crystal & symmetry & system & functional & result \\
\hline
trigonal Bi2Ge2S5 & P-3m1 & - & rev-vdW-DF2 & theoretical density 5.70 g cm⁻³; formation energy with respect to competing phases 40 meV atom⁻¹ \\
Sr4In3Ge & Pmm2 & - & r²SCAN, from the Fermi surface & ⟨ωp⟩ 1.39 eV \\
hexagonal CoHfGe & P-62m & - & r2SCAN & modulus of rigidity 94 GPa; modulus of elasticity in tension 237 GPa \\
monoclinic TaRbS5 & P21/c & (001)-oriented surface & r2SCAN & specific surface energy 0.1 J m-2 \\
rhombohedral ordered Bi2Te1.5Se1.5 & R3m & temperature: 600, bands: hse06, carriers: holes, doping: 19 & strained cells' stresses (r²SCAN+rVV10) & input longitudinal modulus for the AMSET calculation 57 GPa \\
orthorhombic BiCaLi & Pnma & - & optB86b-vdW & E_f -0.9 eV per atom \\
orthorhombic CoScP & Pnma & - & r2SCAN & modulus of rigidity 102 GPa; modulus of elasticity in tension 252 GPa \\
tetragonal VTaHf2N2 & P4mm & - & r2SCAN & V/N 13 Å^3/atom \\